1. MgCdSTe [R3m, No. 160], +1% biaxial strain in the (11-20) plane, other dimensions held: DFT (PBE) energy relative to the unstrained structure 1.463 meV/atom, average in-plane normal stress (+ tensile, − compressive) 0.922 GPa
2. Li$_2$IrReO$_6$ [R3, No. 146], -1% biaxial strain in the (0001) plane: DFT (PBEsol) energy relative to the unstrained structure 1.423 meV/atom, average in-plane normal stress (+ tensile, − compressive) -2.025 GPa